With BEEF-vdW, on RPBE's structures, we obtain for the (001) surface of La2Pd2Ga (Immm) an E_ads(H) from BEEF-vdW of -0.28 eV, a CO adsorption energy (BEEF-vdW) of -0.99 eV and a difference in adsorption energies (H minus CO) at the BEEF-vdW level of 0.71 eV.